Calculated properties

PBE+D3(BJ) gives a sheet of TiPI [P3m1] (1 layer) an average nearest-neighbor distance of 2.566 Å, a vertical distance between the top and bottom atoms of 3.096 Å and a unit-cell parameter a of 3.673 Å.
DFT (PBEsol) predicts that α-cristobalite germanium dioxide has a unit-cell parameter a of 4.954 Å, a c-axis lattice parameter of 7.210 Å, a density of 3.928 g/cm^3, an average nearest-neighbor distance of 1.770 Å and a shortest interatomic contact of 1.770 Å. In experiments on it, a = 4.99, c = 7.06 Å (α-cristobalite type). In experiments on GeO2 (tetragonal, P42/mnm), the density is 6.239 g/cm³ (298 K).
PBE+D3(BJ) predicts that S on the Se site (SSe) in ordered Cd0.75Zn0.25Se [P-43m] (1 in 16) (remark: doubtful: it includes the strain energy of another functional's geometry) has a substitution energy E_sub of -0.26 eV.
DFT-LDA predicts that α-iron has an electronic density of states near the Fermi level (within about 0.4 eV) of 1.015 states/eV per atom, a spin polarisation near the Fermi level of 27.05 % and a largest on-site spin moment of 2.035 Bohr magnetons. As measured, it has an ordered moment of 2.22 μB (bcc, for Fe, polarised neutron diffraction).
rVV10 gives a two-dimensional (2D) nanosheet of ordered W0.5Mo0.5Te2 [Cm] (2 layers) (remark: doubtful) a conduction band minimum below the vacuum level of 3.93 eV.
HSE06 hybrid DFT predicts that hexagonal lanthanum chloride(0001) [P63/m] (10.8 Å film) has an ionisation energy of 7.78 eV.
DFT (PBEsol) predicts that a neutral As interstitial in InGa5As6 [Pmm2] (24-atom cell, from the pure elements) has an E_form of 2.82 eV.
PBE0 gives neutral O at an interstitial site (O_i) in manganese selenide (MnSe) [P-3m1] (36-atom cell) a computed max. energy gap near EF of 1.689 eV, a computed E_LUMO − E_HOMO of 1.689 eV, a total magnetic moment per cell of 0.000 Bohr magnetons and a largest on-site spin moment of 4.379 Bohr magnetons. In experiments on undoped MnSe (NaCl type, Fm-3m), the band gap is 2.5 eV.
PBE0@PBE gives a thin (11-20)-oriented layer of SrPbCl4 (about 8 Å thick ({110} on the underlying cubic axes), with Hg for the outermost Pb) a conduction band minimum below the vacuum level of 3.32 eV.
DFT (PBEsol) predicts that NiCuSi(110) [F-43m] (9.5 Å film) has a work function Φ of 4.78 eV.
PW91 predicts that TaGe2Sb(11-20) [R3m] (3.7 Å film) (remark: doubtful: it includes the strain energy of another functional's geometry) has an E_surf of 0.67 J m⁻².
DFT (PBEsol) gives Co on the Mn site (CoMn) in Cu2Sb-type manganese aluminum germanide (12.5% Co) an electronic density of states near the Fermi level (within about 0.4 eV) of 0.524 states/eV per atom, a spin polarisation near the Fermi level of -34.42 %, a total magnetic moment per cell of 11.22 Bohr magnetons and a largest on-site spin moment of 1.857 Bohr magnetons.